DFT-PBE predicts that Mg4HgO5 (magnesium mercury oxide) (R-3m, No. 166) has a calculated density of 5.896 g/cc, a nearest-neighbor distance averaged over all atoms of 2.165 Å, a lattice parameter a of 3.079 Å, a cell parameter along the c axis of 38.89 Å and a ⟨d⟩ from the Hg site to its 6 NNs of 2.451 Å.